| formula | symmetry | functional | result |
|---|---|---|---|
| RuWNiAl intermetallic | F-43m, No. 216 | PET-OMat-S (machine-learned potential) | E_form 0.04 eV/atom |
| Nb2Co2CuAg | Pmma | DFT-PBEsol | average volume per atom 13.8 Å^3/atom |